First-principles data

With r2SCAN+rVV10, we obtain for an Al atom (bonded to 3 N of the surface) of reacted AlEt3 (split into Al (on N) and 3 × C2H5 (on Si)) on clean (0001) surface of β-Si₃N₄ (coverage 0.67 per nm²) (remark: the surface is metastable, as it has a lower form; other products may be lower) a bond length Al-N (to the surface) of 1.88 Å and a height above the adsorbate-free surface's top heavy atom of -0.4 Å.